RuNiF6, free-standing 2D crystal by LAK (remark: not the ground state) -> work function 7.18 eV